Calculated properties

Within r2SCAN+rVV10, H2O2 on a-HfO2 with 6.7 F per nm² (adsorbed without dissociation, 0.84/nm²) (remark: not checked against measurements; one small patch, and a learned potential made the glass; the surface is metastable, as it has a lower form; a bond of the surface opens) is found to have an adsorption energy, defined as E(adsorbate/surface) − E(surface) − E(free adsorbate) of -1.33 eV.
Within r2SCAN+rVV10, the reaction O-Y(C5H5)2* + O3 → O-Y(C5H5)(C5H5O3)* (oxidant's insertion; following O-H* + YCp3 → O-Y(C5H5)2* + CpH; the grafted Y is bonded to one O and one OH of the surface) on hydroxylated α-cristobalite SiO2(101) with 4.9 single silanols per nm² (1.63 nm² simulation cell) (remark: not checked against measurements; one determinant describes ozone poorly) is found to have an activation energy from the adsorbed state of 0.16 eV, an ETS relative to separated reactants of -0.46 eV and a reverse activation energy of 0.72 eV.
Vacancy-mediated migration of Os in TiAlN2 (No. 141) (atomically ordered alloy, impurity substituting for nitrogen and paired with a vacant nitrogen site) was studied in optB86b-vdW on r2SCAN geometries (remark: the same calculation in r2SCAN missed its lab check), where its activation energy for diffusion with a frozen-in vacancy concentration equals 2.22 eV.
Within r2SCAN+rVV10, the removal of one surface atom as GaF3(g) on GaN(0001) after 7.6 HF per nm² adsorb on a surface having three Ga–NH2 and one Ga–NH3 per four top-layer Ga atoms (in-plane supercell area: 1.05 nm2) (remark: not checked against measurements; an upper bound; the polar slab has an unscreened field) is found to have a lowest-energy removal cost among the sites examined, any ligands taken off the surface of 7.83 eV.
Within PBEsol ΔSCF on r2SCAN+rVV10 geometries, an O atom (in a molecule with no bond to the surface; bonded to C; one of 6 alike) of intact adsorbed W(CO)6 on a-InGaZnO4 (6.9 OH/nm²) (0.86 nm⁻² coverage) (remark: its lab check passed, but had no case like this; one small patch, and a learned potential made the glass; the surface is metastable, as it has a lower form) is found to have an O 1s binding energy (referenced to the vacuum level of the adsorbate-free surface, calibrated to one measured line) of 538.58 eV and an EB(O 1s) − EB(substrate O 1s) of 3.94 eV.
Within r2SCAN ΔSCF on r2SCAN+rVV10 geometries, a C atom (in C6H14NSi; bonded to 3 H and C; one of 2 alike) of reacted SiH3(NiPr2) (split into C6H14NSi (on N and Si), H (on Si) and 2 × H (on N)) on bare β-Si3N4(0001) (coverage 0.67 per nm²) (remark: not checked against measurements; the surface is metastable, as it has a lower form; other products may be lower) is found to have a chemical shift ΔEb of the carbon 1s binding energy relative to carbon bonded to 3 hydrogen atoms and to carbon in SiH3(NiPr2) vapour of -0.28 eV, an initial-state contribution to the C 1s core-level shift relative to C bonded to 3 H and C in gas-phase SiH3(NiPr2) of 0.67 eV and a final-state contribution to the C 1s core-level shift relative to C bonded to 3 H and C in gas-phase SiH3(NiPr2) of -0.95 eV.
Os incorporated on the Sn sublattice in rutile tin dioxide (total magnetic moment 0 μB for q = +2 and 1 μB for q = +1, metastable configuration at q = +1) was studied in HISS (remark: a lower electronic state was found; such barriers missed their lab check, and real ones can be far lower), where its classical electron-capture energy barrier from the crossing of the configuration-coordinate curves, initial charge +2 equals 0.67 eV, its nonradiative electron capture barrier in the Marcus approximation, charge state +2 before capture equals 0.72 eV, its ΔEb for hole capture, q = +1 (classical, from potential energy curves along the configuration coordinate) equals 0.07 eV and its ΔEb for h⁺ capture (Marcus), initial charge state +1 equals 0.06 eV.
Within transition-state theory on r2SCAN+rVV10, an individual Ag adatom on Cu(110) at +3% (tensile) in-plane biaxial strain (remark: not checked against measurements) is found to have a site-to-site jump frequency per path along the easiest direction at 25 °C of 7e+07 s⁻¹, a site-to-site jump frequency per path along the easiest direction at 100 °C of 5.3e+08 s⁻¹, a site-to-site jump frequency per path along the easiest direction at 250 °C of 5.2e+09 s⁻¹ and a site-to-site jump frequency per path along the easiest direction at 400 °C of 1.9e+10 s⁻¹.
Within ωB97M-V//ωB97X-D3(BJ), the gas-phase dissociative ionization e⁻ + TeMe(NEt2) → Te(NEt2) + CH3⁺ + 2 e⁻ (remark: not checked against measurements) is found to have a thermochemical threshold at 0 K of 11.80 eV.
Within rev-vdW-DF2, the reaction CHCHCCH* + O* → CHCCHC* + OH* on the Rh(100) surface (remark: this method missed its lab check) is found to have an activation energy relative to the separately adsorbed reactants of 1.19 eV.
Cl on O's site next to Sr on Zr's site in monoclinic ZrO2 (P21/c) (charge +4, at a 3-fold site of O, C1 symmetry, atom: the defect's Cl, with 2 O, 3 Zr and 1 Sr as neighbours) was studied in RPBE at r2SCAN's lattice, where its Einstein frequency along the stiffest axis (all other atoms fixed) equals 459 cm-1.
Within transition-state theory with Eckart tunneling on PW6B95-D3(BJ)//ωB97X-D3(BJ), the gas-phase ligand-exchange reaction SnCl4 + GeH4 → SnHCl3 + GeH3Cl (remark: not checked against measurements) is found to have a log10 rate constant (cm3 molecule-1 s-1, 100 °C, high-P limit) of -31.9, a log10 rate constant (cm3 molecule-1 s-1, 200 °C, high-P limit) of -27.8, a log10 rate constant (cm3 molecule-1 s-1, 300 °C, high-P limit) of -25.1 and a log10 rate constant (cm3 molecule-1 s-1, 400 °C, high-P limit) of -23.2.
Within rev-vdW-DF2, an ordered monolayer of the carboxylic acid C12H22O2 (R-COOH → RCOO* + H*, R = undec-10-enyl, H* on a surface anion) on clean AlN(10-10) (packing density 4.32 molecules/nm², 2 per supercell) (remark: not checked against measurements) is found to have a monolayer formation energy per molecule from the uncoated substrate and the vapor (negative values favorable) of -4.73 eV and a grafting energy per unit area from the vapour onto the ungrafted surface (negative = favourable) of -20.4 eV/nm².
Within HSE06 hybrid DFT, S on a lattice site complexed with S on a lattice site in silicon (charge +1, spin 1/2, about D3d symmetry, nucleus: Si with 4 Si at 2.35 to 2.36 Å, 4.47 Å from the atom with the most spin, mean of 6 alike) (remark: probably depends on the cell's size; sensitive to the k-mesh; rough, as it's sensitive to the k-mesh; the isotropic part lacks core polarization) is found to have a ²⁹Si isotropic hf coupling (Axx + Ayy + Azz)/3 of -9.20 MHz and a b(²⁹Si) (A∥ = a + 2b) of 0.05 MHz.
the reaction MoOCl3* → MoCl3* + O* on Mo(110) precovered with 10.7 Si per nm² (1.12 nm² cell) was studied in rev-vdW-DF2 (remark: this method missed its lab check on clean surfaces' barriers; the surface itself rearranges; only an estimate, as no saddle converged), where its forward activation barrier from the adsorbed reactant equals 0.05 eV, its transition-state level on the energy profile, with the gas-phase reactant as zero equals -2.34 eV and its difference in gas-referenced transition-state energy between the covered and clean surfaces (covered − clean) equals 2.46 eV.
the gas-phase dissociative electron attachment e⁻ + Zr(OMe)4(PH3) → Zr(OMe)3(PH3) + OCH3⁻ was studied in B2GP-PLYP-D3(BJ)//ωB97X-D3(BJ) (remark: not checked against measurements), where its thermochemical threshold at 0 K equals 3.35 eV.
Within rev-vdW-DF2//r2SCAN+rVV10, the etch reaction 1/2 Ga2O3(s) + 3 HCl(g) + 2 N2H4(g) → GaCl3(N2H4)2(g) + 1.5 H2O(g) of bulk Ga2O3 (C2/m) (remark: only r2SCAN+rVV10 has a lab check's verdict) is found to have a net reaction energy per atom removed of -2.42 eV.
In on Hf's site near the interface of amorphous HfO2 on amorphous InGa3Zn2O8 (1.8 Å into the amorphous HfO2 from interface 1, at a site bonded to 6 O) was studied in HSE06 hybrid DFT (remark: one site in one model; involves a charge at which the stack's own anions bond to each other; this method missed its lab check), where its effective Hubbard correlation energy U of the defect at charge 0 equals -0.69 eV.
Within LAK on r2SCAN geometries, an In atom (bonded to 6 O; 3.64 Å from the defect) at an O vacancy (charge 0; the missing O was bonded to 2 In and 1 Ga; nearest metals Ga at 1.6 Å, In at 2.0 Å, In at 2.3 Å, In at 3.6 Å and In at 3.7 Å) in amorphous In-Ga oxide (In:Ga = 1:1) (remark: such values missed their lab check, which had only other elements; a learned potential made the glass) is found to have a C_Q(¹¹⁵In) of 194 MHz.
Within r2SCAN meta-GGA, a free-standing 2.96 nm thick (111) film of Ta (Im-3m) (31 atomic layers, 300 K, current along [10-1]) (remark: not checked against measurements; magnetic here, unlike the bulk, perhaps spuriously; functionals differ widely on its moments) is found to have a Sharvin conductance per unit width of 29.1 G₀/nm, a ballistic conductance per unit area of 0.761 ×10¹⁵ S/m², a ballistic conductance per unit area normalised by its bulk value of 0.448, a conductivity relative to bulk at the same constant relaxation time of 0.239 and a percentage of ballistic conductance from the spin channel that dominates transport of 50 %.
The reaction B2H6(g) → BH3* + BH3(g) (dissociative adsorption; one BH3 stays on the Si atom) at the two atoms of one dimer (bare Si and bare Ge) on otherwise H-terminated Si(001)-(2×1) (2.36 nm² simulation cell) was studied in rev-vdW-DF2//r2SCAN+rVV10 (remark: r2SCAN+rVV10 missed its lab check on barriers; a lower path may exist; no saddle was found; the path ends above the lowest product, and the step's own rise may be far lower), where its overall energy barrier including desorption (largest rise from any state to a later one) equals 1.08 eV.
Within optB88-vdW//rev-vdW-DF2, acac* + CH3OH* → Hacac* + CH3O* on Ir(100) (Hacac: acetylacetone (enol), acac: acetylacetonate) (remark: the same calculation in rev-vdW-DF2 missed its lab check; close to its periodic image, so may depend on the cell's size) is found to have an activation energy relative to the separately adsorbed reactants of 0.47 eV.
Within HSE06-D3(BJ)//r2SCAN+rVV10, the reaction Al(NH2)3* → Al vacancy + Al(NH2)3(g) at a top Al atom (originally bonded to 3 F and 3 O) on fluorinated α-Al2O3 (0001) surface with an F coverage of 10.2 nm⁻² (with surface reconstruction, 1.37 nm² surface cell) (remark: not checked against measurements; the surface has many rebuilt forms, and lower ones may exist) is found to have a desorption energy of the etching product of 6.70 eV.
Within DFT (PBEsol), an NbOI2-type monolayer of NbOI2 (at -2% strain along the halogen-bridged axis with the other axis held, relaxed from a polar start) (remark: not checked against measurements) is found to have a theoretical bandgap of 0.73 eV.
Hf incorporated on the Ge sublattice complexed with a Ge-site vacancy in quartz-type germania (charge -1, spin 1/2, about C1 symmetry, nucleus: Ge with 4 O at 1.73 to 1.85 Å, 2.73 Å from the atom with the most spin) was studied in r2SCAN on HSE06 geometries, where its e²qQ/h of ⁷³Ge equals -28.2 MHz and its spin-up minus spin-down electron count in the atom's Voronoi cell equals -0.003 electrons.
the aqueous cleavage of the Sn-O bond of Sn(CH3)(OH)2-OSn(OH)2CH3 (a cluster model of a tin-oxo resist) by oxalic acid (3 additional explicit waters, etchant concentration 1 mol/L, via initial coordination of the entering group to the metal) was studied in ωB97M-V/SMD//B3LYP-D4 (remark: this method missed its lab check; includes the metal's uptake of water; the metal may hold too few waters; forms with a further bridge, which can be much lower, were left out), where its relative Gibbs energy of the pre-reactive complex (25 °C, separated reactants as zero) equals -39.1 kJ/mol, its ΔG‡(TS1) vs. separated reactants (Sn–O formation, 25 °C) equals -13.7 kJ/mol, its ΔG(INT1) at 25 °C relative to separated reactants (scissile bond intact, incoming non-water ligand coordinated to the metal) equals -44.7 kJ/mol, its free energy of intermediate 2, with the bond unbroken and a new non-aqua ligand on the metal centre, relative to the isolated reactants at 25 °C equals -87.2 kJ/mol, its ΔG(separated reactants → Sn-O cleavage TS3) at 25 °C equals -55.6 kJ/mol and its free energy of the product complex with respect to the isolated reactants at 25 °C equals -71.1 kJ/mol.
MeCpPtMe3/Ti(0001), bare surface (coverage 0.84 per nm², reacted: split into PtC8H11 (on Ti), 2 × H (on Ti) and CH3 (on Ti), 5 Pt-C and 2 C-H bonds opened) was studied in rev-vdW-DF2 (remark: the same calculation in r2SCAN+rVV10 missed its lab check; the program warned about an electronic state; other products may be lower), where its ΔE_ads, reactive, from the gas phase (exothermic < 0) equals -8.96 eV.
Within PBEsol on r2SCAN geometries, vacancy-mediated migration of Nb in molybdenum phosphide (No. 187) (Mo-site substitutional–vacancy pair, vacancy also on the Mo site) (remark: not checked against measurements; a structure wasn't relaxed in its final electronic state) is found to have an Eb(solute–vacancy), with Eb > 0 for attraction of 0.01 eV.
Within HSE06-D3(BJ)//r2SCAN+rVV10, the reaction Zr* + 4 F* + 4 iPrOH(g) → Zr vacancy + Zr(OiPr)4(g) + 4 HF(g) at a top Zr atom (originally bonded to 6 F; already out on the surface, 6.4 Å from its lattice site) on fluorinated (-111) facet of m-ZrO2 carrying 18.0 F per square nanometre (with surface reconstruction, 1.33 nm² surface cell) (remark: r2SCAN+rVV10 missed its lab check on which materials etch; the surface has many rebuilt forms, and lower ones may exist; the surface is metastable, as it has a lower form) is found to have a net reaction energy per atom removed of 4.03 eV.
Ni(acac) adsorbed on Al-terminated NiAl(100) (acac: acetylacetonate) was studied in RPBE//rev-vdW-DF2 (remark: the same calculation in rev-vdW-DF2 missed its lab check), where its formation energy ΔEf with respect to solid nickel and gaseous CH4, H2O and H2 equals 4.06 eV.
A random O atom in amorphous indium gallium zinc oxide with an atomic ratio of In:Ga:Zn = 5:1:3 (no defects introduced) was studied in r2SCAN with half a core hole (remark: such values missed their lab check; a learned potential made the glass), where its E_centroid (O K-edge XAS, 528–548 eV, 1 eV broadening, calibrated to expt. ZnO peak, avg. of the 5 sites bonded to 2 In + 1 Zn) equals 538.46 eV, its E_centroid (O K-edge XAS, 528–548 eV, 1 eV broadening, calibrated to expt. ZnO peak, avg. of the 10 sites bonded to 2 In + 2 Zn) equals 538.65 eV, its E_centroid (O K-edge XAS, 528–548 eV, 1 eV broadening, calibrated to expt. ZnO peak, avg. of the 8 sites bonded to 3 In + 1 Zn) equals 538.47 eV, its centroid of the O K-edge X-ray absorption spectrum between 528 and 548 eV, broadened by 1 eV, aligned to the experimental peak of ZnO and averaged over the 3 sites where O is coordinated by 1 In, 1 Ga and 2 Zn equals 538.69 eV and its E_centroid (O K-edge XAS, 528–548 eV, 1 eV broadening, calibrated to expt. ZnO peak, avg. of the 3 sites bonded to 1 In + 3 Zn) equals 538.70 eV.
the reaction SiH(SiH3)2-SiH3 + HF (Si-Si cleavage, aqueous, Si cluster model) (without additional explicit water molecules, etchant 1 mol L⁻¹, direct path (no adduct)) was studied in ωB97M-V/C-PCM//B3LYP-D4 (remark: this method missed its lab check; the change with temperature is unreliable), where its log10 of the pseudo-first-order Eyring rate constant per bond in s⁻¹ at 80 °C and 1 mol/L etchant equals -16.3.